Simulation summary

PET-MAD-S 1.6 (machine-learned potential) gives Li2ThGeSe2S2 [P2/m, #10] an E_form of -1.39 eV/atom.